Calculated properties

compound  symmetry  case  theory  remark  result
Ag3Sb  #25  uniaxial [100] strain of -0.8%  r2SCAN meta-GGA  -  longest distance from Sb to its first shell of neighbours 3.164 Å; mean transverse strain 0.305 %
Cu2AuI3  #156  uniaxial [11-20] strain of -1.2%  PET-OMat-S (machine-learned potential)  -  volume 29.9 Å³/atom
AgAl3  Pm-3m  -  DFT (PBE)  without LO-TO splitting  top optical phonon 269 cm-1
ZrBr2  -  freestanding sheet  r2SCAN meta-GGA  -  mean distance to the nearest neighbour 2.763 Å; height between the outermost atoms 4.098 Å; lattice constant a 3.489 Å; lattice constant b 6.485 Å; mean distance from the Br site to its 3 nearest neighbours 2.793 Å
La2RuAlO6  I4/m  -1.2% uniaxial strain along [001]  DFT (PBE)  -  lattice constant a 5.513 Å; lattice constant c 7.787 Å; density 7.043 g/cm³; mean distance to the nearest neighbour 2.028 Å; shortest distance from La to its first shell of neighbours 2.483 Å; longest distance from La to its first shell of neighbours 2.757 Å
ordered CdSe0.5Te0.5  #160  +1% (0001) biaxial strain  PBE+D3(BJ)  without LO-TO splitting  top optical phonon 176 cm-1
AlInTi4O2  #187  -1.6% (10-10) biaxial strain  DFT (PBE)  -  lattice constant c 13.98 Å; density 5.604 g/cm³; mean distance to the nearest neighbour 2.297 Å; shortest distance from In to its first shell of neighbours 2.925 Å; longest distance from In to its first shell of neighbours 3.013 Å; strain normal to the (10-10) plane 1.488 %
Al3Ga2InN6  #8  under +2.25% shear between [010] and [100]  DFT (PBE)  -  mean electron mass 0.21 m_e
Sb  #123  -  WC  -  density of states within about 0.4 eV of the Fermi level 0.530 states/eV per atom
Zr3Si3N8  #5  -  DFT (PBEsol)  -  energy of formation -1.28 eV/atom
MoW2Nb3  #156  uniaxial [11-20] strain of +0.8%  DFT (PBE)  -  volume 16.9 Å³/atom
CHf2O6  #5  -  MACE-MPA-0+D3(BJ) (machine-learned potential)  -  energy of formation -2.68 eV/atom
zinc-blende FeN  F-43m  -1.2% biaxial strain in the (001) plane  DFT (PBEsol)  -  density 6.357 g/cm³; mean distance to the nearest neighbour 1.810 Å; shortest distance from Fe to its first shell of neighbours 1.810 Å; longest distance from Fe to its first shell of neighbours 1.810 Å; strain normal to the (001) plane 1.843 %
NbTi3O8  P2/m  -  WC  doubtful  density of states within about 0.4 eV of the Fermi level 0.319 states/eV per atom
FeNaKF4  #107  under an applied pressure of 12 GPa  DFT (PBEsol)  -  net moment 0.00 μB/atom
ordered Cd0.2Zn0.8S  #160  under +4.5% shear between [0001] and [1-100]  DFT (PBEsol)  -  mean distance to the nearest neighbour 2.336 Å; shortest distance from Cd to its first shell of neighbours 2.466 Å; longest distance from Cd to its first shell of neighbours 2.509 Å